compound & space group & system & method & remark & formation energy [eV] \\
\hline
eta2-AlCu & - & neutral V$_\text{Cu}$ (site 2 of 3), 30-site supercell, μ_Al at the Al-rich limit & PBEsol+D3(BJ) & doubtful: it includes the strain energy of another functional's geometry & 0.83 \\
In3GaSe2S2 & Pm & neutral Ga-on-In antisite (next to 1 In, 1 S and 2 Se), 32-atom cell, from the pure elements & HSE06+D3(BJ) & doubtful: it includes the strain energy of another functional's geometry & -0.13 \\